Computed values

## Cu(acac)2/H<sub>2</sub>O<sub>2</sub> thermal ALD process for Cu on Cu(111), doses: 10 Pa for 2 s then 100 Pa for 10 s, with 5 s purges, acac: acetylacetonate
a mean-field microkinetic model on rev-vdW-DF2 (worse than guessing on published processes) results
remark: this model missed its lab check; the precursor already loosens a ligand as it lands; the model has no sink for the precursor's carbon, so any that stays limits growth; saturation is unsure, as dense layers rebuild the surface; self-limited growth, with solid C favoured
net Cu deposition per ALD cycle at 100 °C: 2.6 atoms/nm²
net Cu deposition per ALD cycle at 200 °C: 3.3 atoms/nm²